Computed values

crystal	space group	system	method	remark	result
As2Se3	C2/m	interstitial Cu, in the growth that favours it most, with chemical potentials relative to the elements of -0.25 eV for Cu	r²SCAN+rVV10 with HSE06 band edges	a lower state may be missing; not checked against measurements	formation energy at the VBM for charge state +3 0.39 eV; formation energy at the VBM for charge state +1 0.09 eV; formation energy at the VBM for charge state 0 1.09 eV; formation energy at the VBM for charge state -1 1.65 eV; ΔHf (EF = E_VBM + Eg/2) 0.62 eV
cubic indium oxide	-	zirconium-on-indium substitution (Zr_In), on the 24d site with 6 O neighbours at a mean 2.19 Å, in the growth that favours it most, with chemical potentials relative to the elements of -5.1 eV for Zr and -0.02 eV for In	r²SCAN with HSE06 band edges	not checked against measurements	formation energy at the VBM for charge state +1 -2.78 eV; ΔHf (EF = E_VBM + Eg/2) -1.48 eV
tetragonal barium titanate	No. 99	chromium interstitial (Cr_i), in the growth that favours it most, with chemical potentials relative to the elements of 0 eV for Cr	r²SCAN with HSE06 band edges	the perfect host is probably unstable at 0 K; a lower state may be missing; an unsure finite-size correction; not checked against measurements	formation energy at the VBM for charge state +6 -6.54 eV
3C-gallium phosphide	-	zinc interstitial (Zn_i), in the growth that favours it most, with chemical potentials relative to the elements of 0 eV for Zn	r²SCAN with HSE06 band edges	a lower state may be missing; the guest may have taken a host atom's site; not checked against measurements	formation energy at the VBM for charge state 0 3.08 eV
zinc-blende GeSi	No. 216	lithium-on-silicon substitution (Li_Si), with the pure elements as reservoirs	hybrid DFT (HSE06)	not checked against measurements	formation energy at the VBM for charge state -3 4.59 eV
ZrO2	P42/nmc	Pd on Zr's site, in the growth that favours it most, with chemical potentials relative to the elements of -0.08 eV for Pd and -8.96 eV for Zr	r²SCAN with HSE06 band edges	not checked against measurements	formation energy at the VBM for charge state -1 5.07 eV; formation energy at the VBM for charge state -2 7.82 eV; formation energy at the VBM for charge state -3 11.72 eV; formation energy at the VBM for charge state -4 15.97 eV; ΔHf (EF = E_VBM + Eg/2) 2.11 eV
C (carbon)	No. 227	ruthenium interstitial (Ru_i), in the growth that favours it most, with chemical potentials relative to the elements of 0 eV for Ru	r²SCAN with HSE06 band edges	a lower state may be missing; an unsure finite-size correction; not checked against measurements	formation energy at the VBM for charge state +2 16.17 eV
4H-silicon carbide	-	silver-on-silicon substitution (Ag_Si), on the 2b site with 4 C neighbours at a mean 1.89 Å, with the pure elements as reservoirs	hybrid DFT (HSE06)	not checked against measurements	formation energy at the VBM for charge state -3 13.22 eV
AlSb (aluminum antimonide)	No. 216	silicon-on-antimony substitution (Si_Sb), in the growth that favours it most, with chemical potentials relative to the elements of 0 eV for Si and -0.48 eV for Sb	r²SCAN+rVV10 with HSE06 band edges + a hydrogenic model with r²SCAN's band mass	not checked against measurements	formation energy at the VBM for charge state 0 1.19 eV
HfZrO4	P21	interstitial C, an ordered alloy, with the pure elements as reservoirs	hybrid DFT (HSE06)	a lower state may be missing; not checked against measurements	formation energy at the VBM for charge state -1 9.71 eV; formation energy at the VBM for charge state -2 13.54 eV
tausonite (strontium titanate)	-	lithium-on-strontium substitution (Li_Sr), in the growth that favours it most, with chemical potentials relative to the elements of -3.05 eV for Li and -6.09 eV for Sr	r²SCAN with HSE06 band edges	not checked against measurements	formation energy at the VBM for charge state +1 1.67 eV; formation energy at the VBM for charge state -1 2.78 eV; ΔHf (EF = E_VBM + Eg/2) 1.11 eV
CuAu-ordered AlGaAs2	-	hydrogen-on-arsenic substitution (H_As), an ordered alloy, in the growth that favours it most, with chemical potentials relative to the elements of -0.71 eV for H and -0.9 eV for As	r²SCAN with HSE06 band edges	an unsure finite-size correction; not checked against measurements	formation energy at the VBM for charge state -3 8.28 eV
2H-molybdenum disulfide	No. 194	phosphorus interstitial (P_i), in the growth that favours it most, with chemical potentials relative to the elements of 0 eV for P	r²SCAN+rVV10 with HSE06 band edges + a hydrogenic model with r²SCAN's band mass	a lower state may be missing; not checked against measurements	formation energy at the VBM for charge state 0 3.54 eV
anatase (titanium dioxide)	-	aluminum interstitial (Al_i), in the growth that favours it most, with chemical potentials relative to the elements of -2.28 eV for Al	r²SCAN with HSE06 band edges + a hydrogenic model with r²SCAN's band mass	a lower state may be missing; not checked against measurements	formation energy at the VBM for charge state +2 -6.51 eV; formation energy at the VBM for charge state +1 -2.90 eV; formation energy at the VBM for charge state 0 0.73 eV
h-boron nitride	-	chromium interstitial (Cr_i), in the growth that favours it most, with chemical potentials relative to the elements of 0 eV for Cr	r²SCAN+rVV10 with HSE06 band edges	a lower state may be missing; an unsure finite-size correction; not checked against measurements	formation energy at the VBM for charge state +3 -0.42 eV; formation energy at the VBM for charge state +2 -0.60 eV
AlIn3As4	No. 215	zinc interstitial (Zn_i), an ordered alloy, in the growth that favours it most, with chemical potentials relative to the elements of 0 eV for Zn	r²SCAN+rVV10 with HSE06 band edges + a hydrogenic model with r²SCAN's band mass	a lower state may be missing; not checked against measurements	formation energy at the VBM for charge state +1 1.04 eV; formation energy at the VBM for charge state 0 2.07 eV
Si2ON2	Cmc21	Ga on Si's site, in the growth that favours it most, with chemical potentials relative to the elements of -0.27 eV for Ga and -1.69 eV for Si	r²SCAN with HSE06 band edges	not checked against measurements	formation energy at the VBM for charge state -1 4.16 eV; ΔHf (EF = E_VBM + Eg/2) 0.86 eV
GeSi3	P-4m2	interstitial Ru, an ordered alloy, in the growth that favours it most, with chemical potentials relative to the elements of -1.7 eV for Ru	r²SCAN with HSE06 band edges	a lower state may be missing; not checked against measurements	formation energy at the VBM for charge state +1 3.27 eV; formation energy at the VBM for charge state 0 3.49 eV; formation energy at the VBM for charge state -2 5.85 eV; ΔHf (EF = E_VBM + Eg/2) 3.49 eV
Al3YN4	No. 8	tungsten-on-yttrium substitution (W_Y), an ordered alloy, in the growth that favours it most, with chemical potentials relative to the elements of 0 eV for W and -2.83 eV for Y	r²SCAN with HSE06 band edges	the host itself is unstable; the chemical potentials are unsure; an unsure finite-size correction; not checked against measurements	formation energy at the VBM for charge state +3 -6.15 eV
sphalerite zinc selenide	-	copper interstitial (Cu_i), in the growth that favours it most, with chemical potentials relative to the elements of 0 eV for Cu	r²SCAN with HSE06 band edges	a lower state may be missing; not checked against measurements	formation energy at the VBM for charge state +1 0.12 eV; formation energy at the VBM for charge state -1 5.59 eV; ΔHf (EF = E_VBM + Eg/2) 1.33 eV
HfO2	Pca21	Cu on Hf's site, in the growth that favours it most, with chemical potentials relative to the elements of -0.47 eV for Cu and -9.15 eV for Hf	r²SCAN with HSE06 band edges	not checked against measurements	formation energy at the VBM for charge state -2 6.43 eV; formation energy at the VBM for charge state -3 10.28 eV; ΔHf (EF = E_VBM + Eg/2) 0.35 eV
α-quartz silica	No. 154	aluminum interstitial (Al_i), in the growth that favours it most, with chemical potentials relative to the elements of -1.5 eV for Al	r²SCAN with HSE06 band edges	a lower state may be missing; not checked against measurements	formation energy at the VBM for charge state +1 -0.01 eV; formation energy at the VBM for charge state 0 5.94 eV; formation energy at the VBM for charge state -1 11.69 eV; formation energy at the VBM for charge state -2 19.93 eV; ΔHf (EF = E_VBM + Eg/2) 3.89 eV
zircon (ZrSiO4)	-	magnesium-on-zirconium substitution (Mg_Zr), in the growth that favours it most, with chemical potentials relative to the elements of -5.19 eV for Mg and -9.29 eV for Zr	r²SCAN with HSE06 band edges + a polaron self-interaction correction	not checked against measurements	formation energy at the VBM for charge state -1 5.66 eV
2H-tungsten diselenide	No. 194	manganese-on-tungsten substitution (Mn_W), in the growth that favours it most, with chemical potentials relative to the elements of -1.79 eV for Mn and -1.45 eV for W	r²SCAN+rVV10 with HSE06 band edges	a lower state may be missing; the defect may not keep this charge in a larger cell; not checked against measurements	formation energy at the VBM for charge state -3 5.89 eV
GaAl7N8	Cm	interstitial Ta, an ordered alloy, in the growth that favours it most, with chemical potentials relative to the elements of -1.4 eV for Ta	r²SCAN with HSE06 band edges	a lower state may be missing; not converged with the cell's size; not checked against measurements	formation energy at the VBM for charge state 0 12.34 eV; formation energy at the VBM for charge state -1 16.31 eV
HfSiO4 (hafnium silicate)	No. 141	chlorine-on-oxygen substitution (Cl_O), in the growth that favours it most, with chemical potentials relative to the elements of -1.99 eV for Cl and -4.53 eV for O	r²SCAN with HSE06 band edges	not converged with the cell's size; not checked against measurements	formation energy at the VBM for charge state +1 -1.07 eV; formation energy at the VBM for charge state 0 4.25 eV; formation energy at the VBM for charge state -1 9.03 eV; ΔHf (EF = E_VBM + Eg/2) 2.56 eV
Al7ScN8	No. 8	zirconium-on-aluminum substitution (Zr_Al), an ordered alloy, on the 2a site with 4 N neighbours at a mean 1.91 Å, in the growth that favours it most, with chemical potentials relative to the elements of -3.32 eV for Zr and -2.23 eV for Al	r²SCAN with HSE06 band edges	the host itself is unstable; the chemical potentials are unsure; not checked against measurements	formation energy at the VBM for charge state +1 -1.41 eV; formation energy at the VBM for charge state 0 2.91 eV; formation energy at the VBM for charge state -1 7.73 eV; formation energy at the VBM for charge state -2 13.23 eV; formation energy at the VBM for charge state -3 19.27 eV; ΔHf (EF = E_VBM + Eg/2) 1.27 eV
alpha-alumina	-	zinc interstitial (Zn_i), in the growth that favours it most, with chemical potentials relative to the elements of 0 eV for Zn	r²SCAN with HSE06 band edges	a lower state may be missing; an unsure finite-size correction; not checked against measurements	formation energy at the VBM for charge state -4 42.54 eV
GeAsSe	No. 52	nitrogen-on-selenium substitution (N_Se), in the growth that favours it most, with chemical potentials relative to the elements of -1.03 eV for N and -0.5 eV for Se	r²SCAN+rVV10 with HSE06 band edges	not checked against measurements	formation energy at the VBM for charge state +1 2.65 eV; formation energy at the VBM for charge state 0 3.04 eV; formation energy at the VBM for charge state -1 3.81 eV; ΔHf (EF = E_VBM + Eg/2) 2.67 eV
zinc-blende aluminum arsenide	-	sodium interstitial (Na_i), in the growth that favours it most, with chemical potentials relative to the elements of -0.49 eV for Na	r²SCAN with HSE06 band edges + a hydrogenic model with r²SCAN's band mass	a lower state may be missing; not checked against measurements	formation energy at the VBM for charge state 0 2.25 eV
wurtzite CdS	P63mc	interstitial B, in the growth that favours it most, with chemical potentials relative to the elements of -0.11 eV for B	r²SCAN+rVV10 with HSE06 band edges	a lower state may be missing; not checked against measurements	formation energy at the VBM for charge state +1 1.82 eV; formation energy at the VBM for charge state 0 3.82 eV; formation energy at the VBM for charge state -1 6.30 eV
α-silicon nitride	-	chromium-on-silicon substitution (Cr_Si), on the 6c site with 4 N neighbours at a mean 1.74 Å, in the growth that favours it most, with chemical potentials relative to the elements of -0.72 eV for Cr and -1.6 eV for Si	r²SCAN with HSE06 band edges	an unsure finite-size correction; not checked against measurements	formation energy at the VBM for charge state -3 16.15 eV; formation energy at the VBM for charge state -4 22.25 eV